Within r²SCAN+rVV10, the reaction H2S(g) → SH* + H* (dissociative adsorption; SH goes to the Ga atom and H to the Sb atom) at two bonded surface atoms (bare Ga and bare Sb) on clean GaSb(110) surface (surface supercell of 1.58 nm²) is found to have a zero-point correction to the activation barrier (from the adsorbed state) of -0.10 eV, a zero-point correction to the transition-state energy (relative to the separated reactants) of -0.03 eV, a zero-point correction to the adsorption energy before reaction of 0.07 eV and a zero-point correction to the reaction energy (from the separated reactants to the product) of 0.02 eV. The band of the skeletal bend at N bonded to two C and Hf (mixed with the skeletal bend at Hf bonded to N and three O; one mode per cell) at the reacting site after the step (O)2Hf(NEtMe)2* + H2O → (O)2Hf(NEtMe)(OH)* + HNEtMe (earlier: Hf(NEtMe)4 binds at O-H and loses NEtMe as HNEtMe, then the grafted group loses NEtMe as HNEtMe to another O-H) on amorphous SiO₂ with 4.1 OH/nm² (simulation cell of 1.5 nm²) was studied in r²SCAN+rVV10 (remark: such values missed their lab check in r2SCAN+rVV10; one small patch, and a learned potential made the glass; the product may have lower forms), where its harmonic wavenumber equals 445 cm-1 and its harmonic wavenumber with D in place of H equals 398 cm-1. Within HISS, C on Si's site with added H near the interface of nitrided SiO2 on 4H-SiC(11-20) (2.3 Å into the 4H-SiC from interface 1) (remark: one site in one model; the passivant doesn't stay bonded at the defect; the same calculation in HSE06 missed its lab check) is found to have a transition level above valence band of 4H-SiC (+1/0) of 1.89 eV and a transition level above valence band of 4H-SiC (0/-1) of 2.93 eV. Within r2SCAN meta-GGA, the 13 non-hydroxyl O atoms (those within 4 Å of the defect) at interstitial H (charge -1; as a hydroxyl; nearest metals Ga at 2.5 Å, Ga at 2.7 Å, Ga at 3.1 Å, Ga at 3.3 Å and Ga at 3.3 Å) in amorphous gallium zinc oxide with an atomic Ga:Zn ratio of 2:1 (remark: not checked against measurements; a learned potential made the glass; metals trap two of the electrons; includes a lasting rearrangement of the glass; without the cell's charged background, about 0.2 eV higher per unit of positive charge) is found to have a mean initial-state O 1s binding-energy shift (relative to the same atoms without the defect) of -0.18 eV. a Si3≡Si• dangling bond near the HfO₂/Si(001) interface (0.7 Å into the Si from interface 2, the lower (001) face of Si against HfO2, total charge 0, reaction: Si• + H2S → Si-SH + H) was studied in r²SCAN + transition-state theory with a kT/h prefactor (remark: one path at one site in one model; a route with other bond changes is lower; the released atom ends up bonded, not free; not checked against measurements), where its log10 of the zero-point-corrected reverse rate per second (at 125 °C) equals 1.6 and its log10 of the zero-point-corrected reverse rate per second (at 400 °C) equals 6.4. Ca on Al's site next to Ge on Al's site in wurtzite AlN (P63mc) (in its lowest form at each charge) was studied in HSE06 hybrid DFT (remark: the pair may not be bound; not checked against measurements), where its transition level above valence band (0/-2) equals 5.09 eV, its pressure coefficient of the transition level's height above the valence band (0/-2) equals 29 meV/GPa and its pressure coefficient of the transition level's depth below the conduction band (0/-2) equals 15 meV/GPa. Within PBE0-D3(BJ)//ωB97X-D3(BJ), the gas-phase dissociative ionization e⁻ + Ge(hmds)2 → Ge(hmds)⁺ + hmds + 2 e⁻ (hmds: bis(trimethylsilyl)amido) (remark: not checked against measurements) is found to have a thermochemical threshold energy at 0 K of 9.13 eV. Within harmonic transition-state theory on r²SCAN+rVV10//rev-vdW-DF2, the elementary step SiCl₂I* → SiClI* + Cl* over the silicon-terminated (021) facet of C49-phase TiSi₂ (axis convention a < c < b) (remark: the same calculation in rev-vdW-DF2 missed its lab check on barriers; the surface itself rearranges; a bond is so stretched that an adsorbate may be little more than its pieces; further bonds break past the saddle) is found to have a log10 of the forward rate constant in s⁻¹ (200 °C) of 12.1, a log10 of the forward rate constant in s⁻¹ (300 °C) of 12.2 and a log10 of the forward rate constant in s⁻¹ (400 °C) of 12.2.